r2SCAN run on tetragonal Sc2PdAg in P4/mmm finished: electronic DOS in a window of about ±0.2 eV centered on the Fermi energy = 0.753 states/eV per atom, mean Fermi speed = 5.078 10⁵ m/s
r2SCAN run on PuCu2Si2 in I4/mmm, (100) surface, 7.9 Å film (remark: not the ground state; doubtful: the cell isn't fully relaxed) finished: electronic DOS in a window of about ±0.2 eV centered on the Fermi energy = 0.793 states/eV per atom, electron spin polarization in an energy window around EF = 65.19 %, highest spin magnetic moment among all atomic sites = 5.170 μB
HSE06 run on MgScCu2, (10-10) surface slab, slab thickness of about 11 Å, surface indexed in the ordered cell finished: electronic DOS in a window of about ±0.2 eV centered on the Fermi energy = 0.535 states/eV per atom
PBEsol run on Y2ScRh3, (010) surface slab, ~14 Å thick ({110} of the parent cubic lattice), outermost Rh replaced by Ir finished: electronic DOS in a window of about ±0.2 eV centered on the Fermi energy = 0.551 states/eV per atom